Relaxed structures from a DFT study of the etch step (*Ge)(*GeH)GeI2 + I(g) → (*GeH)GeI3 + *Ge• (I• breaking the Ge-Ge back bond; once the site has reacted with 1 HI) on Ge(110), with one H on each top Ge atom

They can include metastable forms and reference structures, such as a clean host or a free molecule. Learned potentials proposed many of the starting structures, and made any amorphous part.

A slab (Ge60H24I3, net moment 1 μB), relaxed in r2SCAN+rVV10 with the first 24 atoms held:
87
Lattice="11.9997 0 0 0 11.3135 0 0 0 25" pbc="T T F"
H 2 0.518 6
H 6 0.518 6
H 10 0.518 6
H 0 3.724 6
H 4 3.724 6
H 8 3.724 6
H 2 6.175 6
H 6 6.175 6
H 10 6.175 6
H 0 9.381 6
H 4 9.381 6
H 8 9.381 6
Ge 2 1.414 7.253
Ge 6 1.414 7.253
Ge 10 1.414 7.253
Ge 0 2.828 7.253
Ge 4 2.828 7.253
Ge 8 2.828 7.253
Ge 2 7.071 7.253
Ge 6 7.071 7.253
Ge 10 7.071 7.253
Ge 0 8.485 7.253
Ge 4 8.485 7.253
Ge 8 8.485 7.253
Ge 9.995 0.002 9.227
Ge 0.002 4.242 9.234
Ge 4.003 4.246 9.224
Ge 2.002 5.656 9.229
Ge 6.004 5.654 9.231
Ge 9.999 5.653 9.237
Ge 4.001 9.898 9.237
Ge 8.001 9.898 9.238
Ge 11.992 9.902 9.231
Ge 1.999 11.31 9.232
Ge 5.999 11.309 9.235
Ge 8 4.237 9.252
Ge 2.008 1.414 11.218
Ge 5.99 1.401 11.247
Ge 10.002 1.417 11.214
Ge 0.005 2.825 11.224
Ge 4.002 2.835 11.21
Ge 1.991 7.08 11.212
Ge 6.012 7.069 11.221
Ge 10.003 7.052 11.242
Ge 4.01 8.48 11.227
Ge 8.007 8.484 11.23
Ge 11.996 8.487 11.22
Ge 7.988 2.812 11.256
Ge 0.001 4.215 13.232
Ge 3.967 4.285 13.168
Ge 9.994 5.628 13.247
Ge 1.969 5.674 13.197
Ge 5.972 5.682 13.231
Ge 0.018 9.904 13.207
Ge 4.022 9.895 13.231
Ge 8.008 9.899 13.236
Ge 2.027 11.302 13.199
Ge 6.014 11.31 13.247
Ge 10.008 11.301 13.182
Ge 7.948 4.236 13.259
Ge 2.096 1.396 15.172
Ge 10.111 1.355 15.177
H 5.317 2.198 15.185
Ge 0.093 2.759 15.192
Ge 3.966 2.923 15.153
Ge 1.997 7.079 15.182
Ge 6.01 7.104 15.208
Ge 10.026 7.092 15.195
Ge 0.014 8.484 15.178
Ge 3.994 8.46 15.198
Ge 8.027 8.464 15.199
Ge 8.419 3.092 15.407
H 9.188 4.201 16.163
H 10.091 0.42 16.392
H 2.115 0.516 16.433
H 3.866 3.829 16.381
H 1.979 6.171 16.425
H 6.015 6.181 16.438
H 0.012 9.378 16.431
H 0.048 3.641 16.452
H 10.063 6.248 16.479
H 8.061 9.348 16.454
H 3.95 9.352 16.454
I 5.95 0.227 17.473
Ge 7.254 2.422 17.494
I 5.868 4.14 18.762
I 9.256 2.049 19.042

A slab (Ge60H24I3, net moment 1 μB), relaxed in r2SCAN+rVV10 with the first 24 atoms held:
87
Lattice="11.9997 0 0 0 11.3135 0 0 0 25" pbc="T T F"
H 2 0.518 6
H 6 0.518 6
H 10 0.518 6
H 0 3.724 6
H 4 3.724 6
H 8 3.724 6
H 2 6.175 6
H 6 6.175 6
H 10 6.175 6
H 0 9.381 6
H 4 9.381 6
H 8 9.381 6
Ge 2 1.414 7.253
Ge 6 1.414 7.253
Ge 10 1.414 7.253
Ge 0 2.828 7.253
Ge 4 2.828 7.253
Ge 8 2.828 7.253
Ge 2 7.071 7.253
Ge 6 7.071 7.253
Ge 10 7.071 7.253
Ge 0 8.485 7.253
Ge 4 8.485 7.253
Ge 8 8.485 7.253
Ge 9.995 0.002 9.227
Ge 0.002 4.242 9.235
Ge 4.002 4.246 9.224
Ge 2.001 5.657 9.229
Ge 6.004 5.654 9.231
Ge 9.999 5.654 9.238
Ge 4 9.897 9.237
Ge 8.002 9.897 9.238
Ge 11.992 9.902 9.23
Ge 1.999 11.309 9.231
Ge 6 11.307 9.235
Ge 8 4.238 9.252
Ge 2.008 1.413 11.218
Ge 5.991 1.402 11.245
Ge 10.002 1.416 11.214
Ge 0.005 2.824 11.224
Ge 4.002 2.833 11.208
Ge 1.99 7.081 11.212
Ge 6.013 7.068 11.221
Ge 10.003 7.053 11.244
Ge 4.01 8.479 11.227
Ge 8.005 8.484 11.232
Ge 11.995 8.488 11.22
Ge 7.989 2.812 11.255
Ge 0.003 4.212 13.232
Ge 3.968 4.283 13.164
Ge 9.996 5.624 13.245
Ge 1.97 5.672 13.194
Ge 5.973 5.681 13.231
Ge 0.019 9.904 13.207
Ge 4.021 9.892 13.235
Ge 8.007 9.9 13.24
Ge 2.028 11.302 13.2
Ge 6.012 11.31 13.245
Ge 10.009 11.301 13.183
Ge 7.948 4.235 13.258
Ge 2.097 1.395 15.174
Ge 10.111 1.355 15.178
Ge 0.092 2.756 15.192
Ge 3.931 2.965 15.178
Ge 1.995 7.076 15.18
Ge 6.011 7.101 15.209
Ge 10.028 7.087 15.192
Ge 0.015 8.482 15.177
Ge 3.993 8.456 15.201
Ge 8.03 8.458 15.2
H 5.304 2.302 15.319
Ge 8.416 3.089 15.405
H 9.179 4.198 16.167
H 10.091 0.419 16.393
H 2.117 0.516 16.435
H 3.722 3.915 16.358
H 1.975 6.171 16.425
H 6.016 6.175 16.438
H 0.012 9.374 16.431
H 0.048 3.639 16.452
H 10.065 6.245 16.478
H 3.948 9.346 16.457
H 8.069 9.337 16.458
I 5.968 0.189 17.432
Ge 7.243 2.402 17.48
I 5.815 4.092 18.736
I 9.235 2.046 19.045

A slab (Ge60H24I3, net moment 1 μB), relaxed in r2SCAN+rVV10 with the first 24 atoms held:
87
Lattice="11.9997 0 0 0 11.3135 0 0 0 25" pbc="T T F"
H 2 0.518 6
H 6 0.518 6
H 10 0.518 6
H 0 3.724 6
H 4 3.724 6
H 8 3.724 6
H 2 6.175 6
H 6 6.175 6
H 10 6.175 6
H 0 9.381 6
H 4 9.381 6
H 8 9.381 6
Ge 2 1.414 7.253
Ge 6 1.414 7.253
Ge 10 1.414 7.253
Ge 0 2.828 7.253
Ge 4 2.828 7.253
Ge 8 2.828 7.253
Ge 2 7.071 7.253
Ge 6 7.071 7.253
Ge 10 7.071 7.253
Ge 0 8.485 7.253
Ge 4 8.485 7.253
Ge 8 8.485 7.253
Ge 9.994 0.002 9.227
Ge 0.002 4.242 9.234
Ge 4.002 4.246 9.225
Ge 2.001 5.656 9.229
Ge 6.004 5.654 9.231
Ge 9.999 5.654 9.237
Ge 4.001 9.897 9.237
Ge 8.001 9.898 9.238
Ge 11.992 9.902 9.23
Ge 1.999 11.309 9.232
Ge 6 11.308 9.235
Ge 8 4.238 9.252
Ge 2.008 1.413 11.218
Ge 5.991 1.401 11.247
Ge 10.002 1.417 11.214
Ge 0.005 2.824 11.223
Ge 4.003 2.832 11.209
Ge 1.989 7.083 11.21
Ge 6.012 7.069 11.221
Ge 10.002 7.054 11.242
Ge 4.01 8.48 11.227
Ge 8.005 8.485 11.232
Ge 11.994 8.489 11.22
Ge 7.988 2.811 11.254
Ge 0.002 4.213 13.231
Ge 3.968 4.284 13.164
Ge 9.995 5.624 13.244
Ge 1.969 5.673 13.192
Ge 5.972 5.682 13.231
Ge 0.018 9.907 13.207
Ge 4.023 9.894 13.234
Ge 8.004 9.902 13.239
Ge 2.03 11.303 13.201
Ge 10.007 11.302 13.183
Ge 6.011 0.003 13.253
Ge 7.947 4.235 13.257
Ge 2.096 1.398 15.175
Ge 10.109 1.356 15.176
Ge 0.09 2.757 15.191
Ge 3.915 2.986 15.19
Ge 1.994 7.077 15.178
Ge 6.011 7.1 15.21
Ge 10.028 7.088 15.19
Ge 0.014 8.483 15.175
Ge 3.993 8.455 15.199
Ge 8.029 8.459 15.199
H 5.293 2.347 15.374
Ge 8.413 3.088 15.403
H 9.171 4.198 16.169
H 10.09 0.422 16.392
H 2.117 0.519 16.436
H 0.047 3.641 16.45
H 3.664 3.951 16.351
H 1.971 6.174 16.424
H 6.017 6.175 16.438
H 0.01 9.375 16.43
H 10.065 6.245 16.476
H 3.946 9.344 16.456
H 8.071 9.337 16.458
I 5.969 0.179 17.423
Ge 7.236 2.396 17.475
I 5.8 4.081 18.728
I 9.226 2.045 19.045
